Simulation summary

demicheleite-(Cl) (bismuth thiochloride) in Pnma, at 6 GPa by PBE+D3(BJ) → me* 1.41 m_e
BaPbHf2O6 in P4/mmm by PBEsol (remark: doubtful) → me* 0.83 m_e
ordered Cd0.5Zn0.5S in P63mc, under biaxial strain of -1% in the (10-10) plane by LDA → me* 0.15 m_e
ordered Ba0.5Sr0.5TiO3 in P4/mmm, under biaxial strain of +1.5% in the (001) plane by r2SCAN → me* 0.63 m_e
In3GaSe2S2 in P3m1 by PBE+D3(BJ) → me* 0.11 m_e
Zn3SSe2 in P3m1 by LDA → me* 0.11 m_e
ordered Cd0.6Zn0.2Hg0.2Se0.2Te0.8 in C222 by PBE (remark: doubtful: the gap is so narrow that the bands may be inverted) → me* 0.03 m_e
ordered In0.625Ga0.125Al0.25N in Cm by LAK → me* 0.15 m_e
NaCrP2S7 in C2 by rSCAN (remark: doubtful) → me* 2.02 m_e
TiSi3O8 in P3m1 by PBEsol (remark: doubtful) → me* 4.35 m_e
ordered Hf0.5Zr0.5GeO4 in I-4, under biaxial strain of +0.75% in the (001) plane by PBEsol → me* 0.86 m_e
Mn3SO6 in R3 by PBE → me* 0.38 m_e